Computed values

Rh/Rh(111), single adatom at an A-type step with alternating Rh and Ge edge atoms was studied in RPBE (remark: the adatom is metastable, as it's lower once it enters or rearranges the surface; the added element's arrangement is assumed), where its energy at the step's foot relative to the terrace equals -1.053 eV.